Computed values

crystal	symmetry	system	method	remark	log10 of the diffusivity in m²/s (100 °C)	log10 of the diffusivity in m²/s (400 °C)	log10 of the diffusivity in m²/s (800 °C)	activation energy of diffusion (Arrhenius slope at 400 °C) [eV]	log10 of the diffusion prefactor D0 in m²/s (400 °C)
Ti2N	P42/mnm	F migration by the interstitial mechanism, in the fastest direction, along [001]	r²SCAN+rVV10 + harmonic transition-state theory on rescaled r²SCAN geometries and vibrations	not checked against measurements	-9.3	-8.4	-7.9	0.15	-7.2
NiSi	Pnma	H interstitial migration, no tunneling, in the fastest direction, along [010]	r²SCAN+rVV10 + harmonic transition-state theory on rescaled r²SCAN geometries and vibrations	not checked against measurements	-10.6	-8.5	-7.6	0.34	-6.0